DFT results

| crystal | space group | system | functional | result |
|---|---|---|---|---|
| SnGe7 | Cm | at 1 GPa | PBE | longest Sn bond length in the first coordination shell 2.652 Å; (V − V_0)/V_0 -1.717 % |
| HfSnS4 | Imma, #74 | - | PBE | longest Sn bond length in the first coordination shell 2.653 Å |
| MgZn3Sn2Si2N8 | C2 | +2.4% uniaxial strain along [100] | PBE | longest Sn bond length in the first coordination shell 2.092 Å; mean strain normal to the load axis -0.686 % |
| Ba2TiSnO6 | Amm2, #38 | +2.4% [100] uniaxial strain | PBEsol | longest Sn bond length in the first coordination shell 2.137 Å; mean strain normal to the load axis -0.709 % |
| Sn6S5Se | Amm2, #38 | biaxial ε_∥ = -3%, (001) plane | rev-vdW-DF2 | longest Sn bond length in the first coordination shell 2.912 Å; strain perpendicular to the (001) plane 1.727 % |
| SnWO5 | Cc, #9 | -2% [010] uniaxial strain | r²SCAN | longest Sn bond length in the first coordination shell 2.237 Å; mean strain normal to the load axis 0.549 % |
| Pt3Zn3Sn2 | Pmm2, #25 | biaxial ε_∥ = -1%, (010) plane | PBEsol | longest Sn bond length in the first coordination shell 3.248 Å; strain perpendicular to the (010) plane 1.266 % |
| TiSnSe4 | P2/m, #10 | biaxial ε_∥ = -2%, (100) plane | r²SCAN+D3(BJ) | longest Sn bond length in the first coordination shell 2.708 Å; strain perpendicular to the (100) plane 2.801 % |
| WSnSe4 | Pmn21, #31 | at 1 GPa | rev-vdW-DF2 | longest Sn bond length in the first coordination shell 2.874 Å; (V − V_0)/V_0 -2.866 % |
| Sn3Ge3N8 | Pm, #6 | biaxial ε_∥ = +0.75%, (100) plane | PBE | longest Sn bond length in the first coordination shell 2.099 Å; strain perpendicular to the (100) plane -0.703 % |
| Si4Ge3Sn | Pm, #6 | biaxial ε_∥ = +0.75%, (100) plane | PBE | longest Sn bond length in the first coordination shell 2.647 Å; strain perpendicular to the (100) plane -0.207 % |
| SnPtS4 | P2/m, #10 | biaxial ε_∥ = -2%, (100) plane | PBE+D3(BJ) | longest Sn bond length in the first coordination shell 2.558 Å; strain perpendicular to the (100) plane 2.948 % |
| SnGe4SiN8 | C2/m, #12 | biaxial ε_∥ = +2.4%, (010) plane | PBE | longest Sn bond length in the first coordination shell 2.144 Å; strain perpendicular to the (010) plane -0.919 % |
| Sn3GeSi2N8 | Pm, #6 | biaxial ε_∥ = -2.25%, (001) plane | PBE | longest Sn bond length in the first coordination shell 2.100 Å; strain perpendicular to the (001) plane 1.694 % |
| SnGeSeS3 | P1 | -0.5% uniaxial strain along [001] | PBEsol | longest Sn bond length in the first coordination shell 2.539 Å; mean strain normal to the load axis 0.193 % |
| SnSiO4 | Pnc2, #30 | - | PBE | longest Sn bond length in the first coordination shell 2.128 Å |
| Au2CuInSn4 | Pmn21, #31 | at 1.5 GPa | PBEsol | longest Sn bond length in the first coordination shell 3.490 Å; (V − V_0)/V_0 -1.969 % |
| SnGe7S2Se6 | Pm | -0.8% biaxial strain in the (001) plane | rev-vdW-DF2 | longest Sn bond length in the first coordination shell 2.770 Å; strain perpendicular to the (001) plane 0.275 % |
| Cu2NiSn | Amm2, #38 | biaxial ε_∥ = +2%, (001) plane | PBEsol | longest Sn bond length in the first coordination shell 2.771 Å; strain perpendicular to the (001) plane -2.061 % |
| CuIn2Sn2 | C2/c, #15 | -3% [010] uniaxial strain | PBEsol | longest Sn bond length in the first coordination shell 3.337 Å |
| α-SnSe | Pnma | -2.4% biaxial strain in the (100) plane | rev-vdW-DF2 | longest Sn bond length in the first coordination shell 2.824 Å; strain perpendicular to the (100) plane 1.056 % |
| TiMo2SnSe8 | C2/m | -2% uniaxial strain along [001] | PBEsol | longest Sn bond length in the first coordination shell 2.737 Å; mean strain normal to the load axis 0.452 % |
| Ca2SnTeO6 | C2/m | +1.5% biaxial strain in the (001) plane | PBE | longest Sn bond length in the first coordination shell 2.137 Å; strain perpendicular to the (001) plane -1.310 % |
| K2SnTe3 | Cmce, #64 | biaxial ε_∥ = -0.75%, (010) plane | PBE | longest Sn bond length in the first coordination shell 2.867 Å; strain perpendicular to the (010) plane 0.470 % |
| SnPtSe4 | P2/c, #13 | -1.6% [010] uniaxial strain | rev-vdW-DF2 | longest Sn bond length in the first coordination shell 2.758 Å; mean strain normal to the load axis 1.093 % |
| Sr2TiSnO6 | Pmm2, #25 | at 2.5 GPa | PBEsol | longest Sn bond length in the first coordination shell 2.042 Å; (V − V_0)/V_0 -1.551 % |
| SiSn | Cm, #8 | biaxial ε_∥ = -1%, (001) plane | PBEsol | longest Sn bond length in the first coordination shell 2.788 Å; strain perpendicular to the (001) plane 0.833 % |
| Ti2Sn2S5Se3 | Pm, #6 | -0.8% [100] uniaxial strain | r²SCAN+D3(BJ) | longest Sn bond length in the first coordination shell 2.662 Å; mean strain normal to the load axis 0.266 % |
| Cu4SnSiO8 | P2/m, #10 | biaxial ε_∥ = -3%, (001) plane | PBE | longest Sn bond length in the first coordination shell 2.227 Å; strain perpendicular to the (001) plane 2.506 % |
| PtSn4 | Ccce | -3.6% biaxial strain in the (001) plane | r²SCAN | longest Sn bond length in the first coordination shell 2.983 Å; strain perpendicular to the (001) plane 2.421 % |
| PbSnS2 | Cm | -4.5% biaxial strain in the (010) plane | PBEsol | longest Sn bond length in the first coordination shell 2.887 Å; strain perpendicular to the (010) plane 3.826 % |
| PdAuSn8 | C222, #21 | - | PBE | longest Sn bond length in the first coordination shell 3.098 Å |